Formula & Symmetry & Functional & Result \\
\hline
tetragonal BaIr$_2$As$_2$ & I4/mmm, tetragonal & DFT (r2SCAN) & density of states within about 0.2 eV of the Fermi level 0.518 states/eV per atom \\
WNi4Cu & F-43m & MACE-MPA-0 (machine-learned potential) & volume 11.7 Å³/atom \\
tetragonal Mg$_2$SnSe$_4$ & I$\bar{4}$2m, tetragonal & DD-r²SCANH & theoretical smallest direct gap 3.298 eV \\
GaSbAs2 & R-3m & DFT (PBEsol) & density of states within about 0.2 eV of the Fermi level 0.329 states/eV per atom; mean Fermi velocity 12.26 10⁵ m/s; shear modulus (Hill average) 41.55 GPa; Young's modulus (Hill average) 105.8 GPa; elastic constant C11 129.1 GPa; elastic constant C12 45.66 GPa \\